crystal & space group & case & theory & result \\
\hline
Al2Si2O7 & C2/c & Al vacancy & r2SCAN with HSE06 band edges & emission width at 300 K (electron capture at charge -2) 0.90 eV \\
NiPdF6 & R-3 & (0001) surface, ending in half a plane of Ni over 3 F & r2SCAN+U & moment within spheres of topmost atoms (Ni) 1.73 μB \\